DFT results

orthorhombic MgNiPI in Pmm2 was studied in MACE-MPA-0 (machine-learned potential) (remark: without LO-TO splitting), where its highest-frequency Γ mode without LO–TO splitting equals 310 1/cm.
Within PET-MAD-S 1.6 (machine-learned potential), tetragonal LaCuSe in P4/nmm (remark: without LO-TO splitting) is found to have a highest-frequency Γ mode without LO–TO splitting of 215 1/cm.
cubic RuNiPtGa in F-43m was studied in MACE-MPA-0 (machine-learned potential) (remark: without LO-TO splitting), where its highest-frequency Γ mode without LO–TO splitting equals 179 1/cm.
cubic Rb2LiCdF6 in Fm-3m was studied in PET-MAD-S 1.6 (machine-learned potential) (remark: without LO-TO splitting), where its highest-frequency Γ mode without LO–TO splitting equals 418 1/cm.
tetragonal AlVO4 in I4_1/amd was studied in DFT-PBEsol (remark: without LO-TO splitting), where its highest-frequency Γ mode without LO–TO splitting equals 977 1/cm.
tetragonal TaAlGe in I4mm was studied in hybrid DFT (HSE06) (remark: without LO-TO splitting), where its highest-frequency Γ mode without LO–TO splitting equals 281 1/cm.
Within PET-MAD-S 1.6 (machine-learned potential), hexagonal Mg3Y3AuSi2 in P-62m (remark: without LO-TO splitting) is found to have a highest-frequency Γ mode without LO–TO splitting of 304 1/cm.
Within DFT (r2SCAN), B2 Mo0.5W0.5 (remark: without LO-TO splitting) is found to have a highest-frequency Γ mode without LO–TO splitting of 187 1/cm.
tetragonal WPd4 in I4/m was studied in SevenNet-l3i5 (machine-learned potential) (remark: without LO-TO splitting), where its highest-frequency Γ mode without LO–TO splitting equals 192 1/cm.
tetragonal LuInH4F2 in I4/mmm was studied in SevenNet-l3i5 (machine-learned potential) (remark: without LO-TO splitting), where its highest-frequency Γ mode without LO–TO splitting equals 1734 1/cm.
orthorhombic TiSi in Cmmm (+1% axial strain in the [001] direction) was studied in MACE-MPA-0 (machine-learned potential) (remark: without LO-TO splitting), where its highest-frequency Γ mode without LO–TO splitting equals 367 1/cm.
GaAl4B3As8 in Cm was studied in SevenNet-0 (machine-learned potential) (remark: without LO-TO splitting), where its highest-frequency Γ mode without LO–TO splitting equals 543 1/cm.
tetragonal Nb2Si3C5 in I-4m2 was studied in MACE-MPA-0 (machine-learned potential) (remark: without LO-TO splitting), where its highest-frequency Γ mode without LO–TO splitting equals 722 1/cm.
Within hybrid DFT (HSE06), tetragonal V7Ir in I4/mmm (remark: without LO-TO splitting) is found to have a highest-frequency Γ mode without LO–TO splitting of 332 1/cm.
orthorhombic YRu2GeC in Cmcm was studied in PET-OMat-S (machine-learned potential) (remark: without LO-TO splitting), where its highest-frequency Γ mode without LO–TO splitting equals 908 1/cm.
monoclinic ordered Hf0.5Ti0.5SSe in Cm was studied in rVV10 (remark: without LO-TO splitting), where its highest-frequency Γ mode without LO–TO splitting equals 311 1/cm.
Within SevenNet-0 (machine-learned potential), cubic Ag7Tl in Fm-3m (remark: without LO-TO splitting) is found to have a highest-frequency Γ mode without LO–TO splitting of 135 1/cm.
hexagonal YPt3B2 in P6/mmm was studied in MACE-MPA-0 (machine-learned potential) (remark: without LO-TO splitting), where its highest-frequency Γ mode without LO–TO splitting equals 514 1/cm.
trigonal ordered Zn2SnSe0.5Te2.5 in P3m1 was studied in MACE-MPA-0 (machine-learned potential) (remark: without LO-TO splitting), where its highest-frequency Γ mode without LO–TO splitting equals 134 1/cm.
monoclinic C10H6Tl2F4N4 in C2/m (at 1 GPa) was studied in rVV10 (remark: without LO-TO splitting), where its highest-frequency Γ mode without LO–TO splitting equals 3214 1/cm.
Within rVV10, rhombohedral C3H12GaN in R3m (at 4 GPa) (remark: without LO-TO splitting) is found to have a highest-frequency Γ mode without LO–TO splitting of 3064 1/cm.
orthorhombic LaPtSnSi in Cmcm was studied in DFT-PBEsol (remark: without LO-TO splitting), where its highest-frequency Γ mode without LO–TO splitting equals 342 1/cm.
Within MACE-MPA-0 (machine-learned potential), tetragonal HfOs4Zn2Ge in P4/mmm (remark: without LO-TO splitting) is found to have a highest-frequency Γ mode without LO–TO splitting of 232 1/cm.
rock-salt YAs in Fm-3m was studied in DFT (LDA) (remark: without LO-TO splitting), where its highest-frequency Γ mode without LO–TO splitting equals 195 1/cm.